Task: estimate the band alignment (HSE06, as a correction to r2SCAN) result for the (11$\bar{1}$) face of α-Ag$_{3}$VO$_{4}$ (remark: about 0.6 eV more on a face of like energy).
Answer: electron barrier height Φ$_{e}$ from cubic SiC calculated with HSE06 0.11 eV